DFT results

Nb(CH3)3Cl2* ⟶ Nb(CH3)3Cl* + Cl* on a 7.8 nm⁻² Cl-precovered, Si-terminated NbSi2(10-12) surface, supercell area of 1.53 nm² | rev-vdW-DF2 (remark: the layer has a lower arrangement that the search missed; the surface itself rearranges; the layer rearranges into a higher form than its reference, and a lower one may exist) | stretched Nb-Cl bond length in the TS geometry (bond breaking): 3.23 angstrom | magnitude of the imaginary frequency at the transition state in the rigid-slab approximation: 110 cm⁻¹ | transition-state net Bader charge of the adsorbate: -0.56 e | ZPE(TS) − ZPE(reactant state): 0.03 eV